Computed values

## AuBiSe2 (space group R-3m)
PBEsol results
atomic volume: 23.3 A^3/atom